Crystal, Method, net charge of the adsorbed species by Bader analysis [e], ΔΦ_ads at an area of 1.4 nm² per adsorbate [eV], Upper end of the adsorbate's harmonic vibrational spectrum [cm-1]
Al(CH3CH(CH3)O)Cl* on Al-terminated Al3Ti(110), rev-vdW-DF2, -0.66, -0.15, 3026